Task: estimate the RPBE result for an isolated Ag adatom on Rh(111) (no reaction with the surface) (remark: the same calculation in r2SCAN+rVV10 missed its lab check).
Answer: −E_ads, relative to the free atom (positive for stable adsorption) 1.97 eV

Q: What does RPBE give for a single Al adatom on clean TiC(100) (no reaction with the surface) (remark: the same calculation in r2SCAN+rVV10 missed its lab check)?
A: The −E_ads, relative to the free atom (positive for stable adsorption) is 2.26 eV.